DFT results

Compound	Symmetry	Case	Functional	Remark	Result
trigonal molybdenum cadmium indium fluoride MoCdInF₆	P312	-	mBEEF	-	total magnetic moment per atom 0.3 μ_B/atom
Pt2Mo-type MoNi2	Immm	-	DFT-r2SCAN	-	formation energy 0.0 eV/atom
Cs2ZnSnTe4	I-42m	-	GW (G₀W₀@PBE)	-	computed energy gap 1.9 eV
tetragonal copper mercury gallium sulfide CuHg₂GaS₄	I4̄	-	MS2	doubtful: the gap is so narrow that the bands may be crossed or inverted	computed Eg (direct) 0.072 eV
tetragonal Mg-Au-Ga compound Mg₄AuGa	I422	-	DFT-r2SCAN	without LO-TO splitting	highest optical phonon frequency at Γ 264 1/cm
tetragonal Ga₄NAs₂Sb	I4̄2m	P = 0.5 GPa	DFT-r2SCAN	-	computed Eg (direct) 0.637 eV
orthorhombic Ta-Nb-Ru compound TaNb₃Ru₄	Imm2	-	RPA@r2SCAN	-	TaRu–NbRu mixing energy (Cmmm endmembers as reference) -7.060 meV per atom
orthorhombic Rb	Fddd	-	DFT-r2SCAN	doubtful	mean nearest-neighbour distance 4.606 Å; minimum pair distance r_min around Rb sites 4.606 Å